First-principles data

Q: What does r²SCAN give for Sr2IrPtIn4 in Amm2?
A: The mass density is 8.684 g/cm³, the average nearest-neighbor distance ⟨d$_{NN}$⟩ is 2.858 Å, the a is 8.020 Å, the b is 4.439 Å, the cell parameter along the c axis is 10.97 Å and the average of the 9 shortest interatomic distances from the Pt site is 2.950 Å.

Task: estimate the r²SCAN result for C$_{3}$Lu$_{2}$N$_{6}$ in C2/m, #12.
Answer: mass density 5.867 g/cm³, average nearest-neighbor distance ⟨d$_{NN}$⟩ 1.417 Å, a 14.06 Å, b 3.677 Å, cell parameter along the c axis 5.173 Å and interaxial angle β in the conventional cell 95.77 deg

Q: What does r²SCAN give for ZrNbCSn in P-3m1?
A: The mass density is 7.700 g/cm³, the average nearest-neighbor distance ⟨d$_{NN}$⟩ is 2.440 Å, the a is 3.332 Å, the cell parameter along the c axis is 14.12 Å and the average of the 6 shortest interatomic distances from the Sn site is 3.036 Å.

Q: What does r²SCAN give for Au$_{3}$F$_{2}$Se in Immm, #71?
A: The mass density is 10.80 g/cm³, the a is 3.586 Å, the b is 4.948 Å, the cell parameter along the c axis is 12.27 Å and the average of the 6 shortest interatomic distances from the Au site is 2.718 Å.

Q: What does r²SCAN give for AsGa$_{3}$N$_{2}$ in P3m1, #156?
A: The mass density is 5.870 g/cm³, the average nearest-neighbor distance ⟨d$_{NN}$⟩ is 2.026 Å, the a is 3.433 Å, the cell parameter along the c axis is 8.647 Å and the mean distance between the Ga site and its first-shell neighbors is 2.033 Å.

Q: What does HSE give for HRb$_{3}$Te in Pm$\bar{3}$m, #221?
A: The mass density is 3.583 g/cm³, the average nearest-neighbor distance ⟨d$_{NN}$⟩ is 3.048 Å, the a is 5.630 Å and the average of the 2 shortest interatomic distances from the Rb site is 2.815 Å.

Q: What does r²SCAN give for Ag2ZnSiS4 in I-4?
A: The mass density is 4.371 g/cm³, the average nearest-neighbor distance ⟨d$_{NN}$⟩ is 2.268 Å, the a is 5.706 Å, the cell parameter along the c axis is 10.21 Å and the S–neighbour distance averaged over the 4 closest atoms is 2.399 Å.
Measurements on Ag2ZnSiS4 (monoclinic, Pc) find a density of 4.366 g/cm³ (calculated from X-ray cell).

Q: What does r²SCAN give for Cr5Ru3 in P4/mmm?
A: The mass density is 9.505 g/cm³, the average nearest-neighbor distance ⟨d$_{NN}$⟩ is 2.462 Å, the a is 2.870 Å, the cell parameter along the c axis is 11.95 Å and the mean distance between the Cr site and its first-shell neighbors is 2.651 Å.